Calculated properties

BaCu2O2 (I41/amd), K on the Ba site (KBa) by r2SCAN with HSE06 band edges → transition level above valence band (0/-1) 0.07 eV, transition level below conduction band (0/-1) 2.52 eV
corundum-type Mg4O9Ta2, Li on the Mg site (LiMg), Wyckoff 4d, x = 1/3, y = 2/3, z = 0.31 by r2SCAN with HSE06 band edges → transition level above valence band (0/-1) 1.44 eV, transition level below conduction band (0/-1) 4.51 eV